Simulation summary

crystal  space group  case  theory  remark  result
monoclinic CuF3 (copper(III) fluoride)  C2/m  -  PBE0  -  maximum atom-resolved spin moment 1.282 Bohr magnetons
monoclinic AcCuF6  C2/m  under 5 GPa pressure  DFT-LDA  -  maximum atom-resolved spin moment 1.043 Bohr magnetons
rhombohedral CsOsF6 (cesium hexafluoroosmate(V))  R-3  [1-100] axis strained by +3%, remaining dimensions unchanged  r²SCAN  -  maximum atom-resolved spin moment 1.676 Bohr magnetons; energy relative to the unstrained structure 1.288 meV/atom; uniaxial stress (+ tensile, − compressive) 0.738 GPa
tetragonal Ba2CrO5SV  I4mm  -  AM05  not the ground state  maximum atom-resolved spin moment 2.671 Bohr magnetons